{"compound": "near-interfacial Mg-on-In defect (H added) in Al2O3 (amorphous) on In2O3(001) (bixbyite)", "system": "3.8 Å into the bixbyite In2O3 from interface 1", "method": "TASK", "remark": "one site in one model; one charge is only metastable; the passivant doesn't stay bonded at the defect; the same calculation in HSE06 missed its lab check", "transition level above valence band of bixbyite In2O3 (+2/0) [eV]": -0.27}